DFT results

Crystal & Theory & Remark & Rate per path of exchange with a surface atom (25 °C) [s⁻¹] & Rate per path of exchange with a surface atom (100 °C) [s⁻¹] & Rate per path of exchange with a surface atom (250 °C) [s⁻¹] & Rate per path of exchange with a surface atom (400 °C) [s⁻¹] \\
\hline
single tungsten atom on the (100) face of copper & transition-state theory on r²SCAN+rVV10 & this method missed its lab check on barriers; functionals disagree on its spin; the prefactor is assumed, and may be tenfold off & 3.6 & 860 & 440000 & 1.4e+07 \\